First-principles data

| formula | system | functional | remark | result |
|---|---|---|---|---|
| otherwise H-covered Ge(001)-2×1 | reaction P(SiH3)3(g) → P(SiH3)2* + SiH3* (dissociative adsorption) at the two atoms of one dimer (bare Ge and bare Ge), 2.56 nm² cell | transition-state theory on RPBE//r2SCAN+rVV10 | r2SCAN+rVV10 missed its lab check on barriers | log10(rate/s⁻¹) per free site from the gas at 1 Torr, 300 °C -3.7; log10(rate/s⁻¹) per free site from the gas at 1 Torr, 400 °C -3.2; log10(rate/s⁻¹) per free site from the gas at 1 Torr, 500 °C -2.7 |
| α-quartz SiO$_{2}$(10-10) with 7.6 × 10¹⁴ vicinal silanols cm⁻² | etch step (*O)3Si(OH) + HF(g) → (*O)2SiF(OH) + *OH (HF breaking the Si-O back bond), 1.31 nm² cell | transition-state theory on HSE06-D3(BJ)//r2SCAN+rVV10 with a ωB97M-V cluster correction | r2SCAN+rVV10 missed its lab check on barriers | log10(r/s⁻¹) for barrier crossing per vacant site from the gas at 1 Torr and 25 °C -22.3; log10(r/s⁻¹) for barrier crossing per vacant site from the gas at 1 Torr and 250 °C -11.8; log10(r/s⁻¹) for barrier crossing per vacant site from the gas at 1 Torr and 600 °C -6.2; log10 of the rate constant in s⁻¹ for reaction from the adsorbed state at 25 °C -22.2; log10 of the rate constant in s⁻¹ for reaction from the adsorbed state at 250 °C -7.4; log10 of the rate constant in s⁻¹ for reaction from the adsorbed state at 600 °C 0.5 |
| bare Si(100), with buckled dimers (p(2×2)) | reaction SiH2Cl2 → SiH2Cl* + Cl* (dissociative adsorption), 1.18 nm² cell | transition-state theory on RPBE//r2SCAN+rVV10 | r2SCAN+rVV10 missed its lab check on barriers; a barrierless path may exist | log10(r/s⁻¹) per free site from the gas at 1 Torr and 200 °C -2.2; log10(r/s⁻¹) per free site from the gas at 1 Torr and 300 °C -1.7; log10(r/s⁻¹) per free site from the gas at 1 Torr and 400 °C -1.3 |
| AlN(10-10) with NH$_{2}$ on every surface Al and H on every surface N, one per atom | reaction N-AlMe(OiPr)* + NH2 → N-Al(NH2)(OiPr)* + Me (ligand's substitution by a radical; following N-H* + AlMe2(OiPr) → N-AlMe(OiPr)* + CH4; the grafted Al is bonded to one N and one NH2 of the surface), 0.93 nm² cell | transition-state theory on r2SCAN+rVV10 | not checked against measurements | log10(rate/s⁻¹) per free site from the gas at 1 Torr, 100 °C -9.5; log10(rate/s⁻¹) per free site from the gas at 1 Torr, 200 °C -7.0; log10(rate/s⁻¹) per free site from the gas at 1 Torr, 300 °C -5.3; log10(rate/s⁻¹) per free site from the gas at 1 Torr, 400 °C -4.1; log10 of the rate constant in s⁻¹ from the adsorbed state at 100 °C -4.2; log10 of the rate constant in s⁻¹ from the adsorbed state at 200 °C -0.7 |